According to r2SCAN, neutral tantalum on the vanadium site in TaVW₄ (P4/mmm, No. 123) (24 atoms per supercell, pure elements as reference) has a formation energy of 0.07 eV. According to PBEsol, ordered PuAs₀.₂₅P₀.₇₅ (Pm3̄m, No. 221) has a magnetic moment per atom of 2.47 μ_B/atom. According to r2SCAN, gold substituting for silver (next to 9 Ag and 3 Cu) in Ag₂Cu₅Al₅ (P3m1, No. 156) (1-in-8 replacement) has a substitutional energy of -0.30 eV. At the vdW-DF-C09 level, a neutral scandium vacancy (5-fold site) in Sc₅Fe₂Cu (Fmmm, No. 69) (32 atoms per supercell, pure elements as reference) (remark: doubtful: it includes the strain energy of another functional's geometry) shows a formation energy of 2.95 eV. According to r2SCAN, a neutral niobium vacancy (site 4 of 5) in TaNb₁₄Mo (P4/mmm, No. 123) (32-atom supercell) has a density of electronic states g(E) within roughly 0.4 eV on either side of the Fermi level of 1.181 states/eV per atom. According to rev-vdW-DF2, a 2D form of WMo₂Se₄Te₂ (Cm, No. 8) (1 ML) (remark: doubtful) has a VBM depth below vacuum of 5.58 eV. According to PBEsol, Ta₂MoMn (P4/mmm, No. 123) has a second-order elastic constant C13 of 156.1 GPa, a second-order elastic constant C33 of 435.1 GPa, a second-order elastic constant C44 of 72.69 GPa, a Voigt-Reuss-Hill Poisson ratio ν_VRH of 0.333, a longitudinal acoustic velocity (polycrystalline average) of 5.149 km/s and an isotropic aggregate VS of 2.576 km/s. At the r²SCAN+rVV10+SOC level, magnesium substituting for copper in stannite Cu₂HgSnSe₄ (1-in-8 replacement) shows a substitutional energy of -1.49 eV. At the SOGGA level, yttrium substituting for scandium in ScCuZnAl (F4̄3m, No. 216) (1-in-8 replacement) (remark: doubtful: it includes the strain energy of another functional's geometry) shows a substitutional energy of 0.21 eV. At the PBEsol level, a neutral Y vacancy in Ca2YCu2 (P4/mbm) (30-atom cell) shows a density of electronic states g(E) within roughly 0.4 eV on either side of the Fermi level of 0.755 states/eV per atom. At the PBEsol level, CrNi₅C₂N₂ (Cm, No. 8) shows a volume of 8.5 Å³ per atom. At the r²SCAN+D4 level, CuZnF₅ (C2/c, No. 15) (remark: not the ground state) shows a calculated max. energy gap near EF of 3.522 eV and a calculated occupied-unoccupied gap of 0.349 eV.